DFT results

[r2SCAN meta-GGA] B diffusion along the Σ17 (530)[001] symmetric tilt grain boundary in bcc Mo (remark: this method missed its lab check): energy difference between substitutional B and the most stable state of B there = 1.68 eV, interstitial B energy relative to the most stable B site there = 0.00 eV